Calculated properties

* CaRu4Bi12 in Im-3: r2SCAN meta-GGA ΔHf 0.0 eV/atom
* gratonite Pb9As4S15: G0W0 from r2SCAN (with r2SCAN's spin-orbit coupling added) calculated G0W0+SOC direct band gap 2.23 eV, calculated G₀W₀+SOC gap difference Eg(direct) − Eg(fundamental) 0.19 eV
* YZrCo6 in R3m: r2SCAN meta-GGA crystallographic density Dx 7.94 g/cm³, energy relative to competing phases 46 meV per atom, E_coh 4.90 eV/atom, density of states at the Fermi energy 1.08 per eV per atom
* Li2SrGeSe4 in I-42m: HSE06+D3 ΔHf -1.3 eV/atom
* Zr7ReO16 in P1: r2SCAN meta-GGA average volume per atom 11 Å^3/atom
* Sc2V2O7 in Fd-3m: r2SCAN+U site magnetic moment (max.) 0.82 μ_B, net magnetization 0.20 T, min(E_non-FM) − EFM 5 meV per magnetic atom
* Cu7V6O19 in P-1: r2SCAN+U crystallographic density Dx 5.11 g/cm³, energy relative to competing phases 0 meV per atom
* BaPtIn6 in P4/mmm: r2SCAN+rVV10 shear modulus μ 28 GPa, modulus of elasticity 73 GPa
* TaFeGe in Pnma: r2SCAN+rVV10 site magnetic moment (max.) 2.48 μ_B, net magnetization 0.00 T, abs(P(EF)) 0.00 %, min(E_non-FM) − EFM -47 meV per magnetic atom
* Mg3MnO4 in I4/mmm, ion: Li, by: interstitial, directions: 1: a search for hops corrected in HSE06 (with a learned potential, which alone relaxed some or all structures) lithium interstitial migration energy along the most favorable pathway (HSE06) 1.174 eV
* Ga4TiO8 in C2/m, (20-1) face: r2SCAN meta-GGA γ_surf 0.8 J m⁻²
* Sn3GeO8 in Immm: r2SCAN meta-GGA average volume per atom 11 Å^3/atom
* CuInAl4S8 in R3m, (01-12) face: r2SCAN meta-GGA (remark: may be polar) γ_surf 0.4 J m⁻²
* Ca4As2S in Fd-3m, (100) face: r2SCAN+rVV10 γ_surf 0.7 J m⁻²
* SrPdIn2 in Cmcm: r2SCAN meta-GGA average energy of a set of vacancies 1.08 eV
* Pt3CuZn4 in I4/mmm, (112) face: r2SCAN meta-GGA γ_surf 1.6 J m⁻²
* Ni2Pd in Immm, (011) face: r2SCAN meta-GGA work function φ 4.5 eV
* TbSnO3Cl in C2/m: the study of doping limits (r2SCAN, against HSE06's band edges) n-type doping limit below the conduction band minimum 0.50 eV, EF − EV at the p-type doping limit 1.25 eV
* NdMg5Ni in Cmcm, (132) face, no spin: DFT (PBEsol) work function φ 3.4 eV
* La2ZrN3 in Immm: r2SCAN meta-GGA calculated energy gap 0.0 eV
* Y16CrMo15O48 in P-1, (112) face: r2SCAN+U γ_surf 1.6 J m⁻²
* Cu16InAl15Se24S8 in P1: HSEsol magnetization M 0.0 μ_B/atom
* MgCd3S4 in P-43m: r2SCAN meta-GGA crystallographic density Dx 4.13 g/cm³, energy relative to competing phases 10 meV per atom, E_coh 3.10 eV/atom
* TlAg7(P2O7)4 in P1: r2SCAN meta-GGA (remark: the magnetic order is undecided) site magnetic moment (max.) 0.44 μ_B, net magnetization 0.04 T, min(E_non-FM) − EFM -17 meV per magnetic atom
* indium oxyfluoride in Fddd: r2SCAN meta-GGA bulk modulus K 159 GPa
* manganese disilicide in I4/mmm: r2SCAN meta-GGA average energy of a set of vacancies 1.25 eV
* Ag2CdSnTe2Se2 in C2: HSE06 with spin-orbit coupling where it matters, averaged at 300 K, over all directions average hole effective mass (HSE06) 0.63 m₀
* Zr2AsTe2 in R-3m: r2SCAN+D4 magnetization M 0.0 μ_B/atom
* CaMg15Ge8Si8N32 in P1: r2SCANh average volume per atom 11 Å^3/atom
* dihafnium silicide in I4/mcm: DFT-LDA shear modulus μ 107 GPa, modulus of elasticity 262 GPa
* In4GeSe4 in Pa-3: r2SCAN+rVV10 shear modulus μ 17 GPa, modulus of elasticity 43 GPa
* Sc3HgN in Pm-3m, (310) face: r2SCAN meta-GGA work function φ 3.1 eV